Simulation summary

TlAuSe (Pmma) was studied in HSE06, where its calculated energy gap equals 0.22 eV.
Within r2SCAN, Ni2Zr2Mg (P4/mbm) is found to have an electron occupation of the 4d subshell per zirconium atom of 3.3, a barycentre of the filled part of the Zr 4d band referenced to the Fermi energy of -2.06 eV, an electron occupation of the 3d subshell per nickel atom of 8.8 and a barycentre of the filled part of the Ni 3d band referenced to the Fermi energy of -2.19 eV.
Within r2SCAN, PbRb6F12 (R-3) is found to have an electron occupation of the 2p subshell per fluorine atom of 5.6 and a barycentre of the filled part of the F 2p band referenced to the Fermi energy of -2.29 eV.
Within r2SCAN, KNa2Cl3 (P-3m1) is found to have an effective mass of holes in the a–b plane of 4.8 m_e and an effective hole mass along the crystallographic c axis of 3.8 m_e.
Within r2SCAN, WMn5 (F-43m) is found to have a heat of formation of 0.15 eV/atom.
Zn3RhLa2 (Pmm2) was studied in r2SCAN, where its principal EFG component Vzz at the Rh site equals 11.4 ×10²¹ V/m² and its asymmetry parameter η of the Rh EFG tensor equals 0.40.
Within r²SCAN with spin–orbit coupling, CdGa2I6 (R3) is found to have a spin splitting ΔEVB of 6 meV, a spin-splitting coefficient αVB of 0.13 eV Å, an energy separation of the spin-split conduction bands of 16 meV and a conduction-band spin-splitting constant α of 0.30 eV Å.
Within r2SCAN, Co2ScAs2 (P4/nmm) is found to have a resistivity–mean free path product along the worst axis of 26.4 ×10⁻¹⁶ Ω m² and a charge-current spin polarization Pj of 22 %.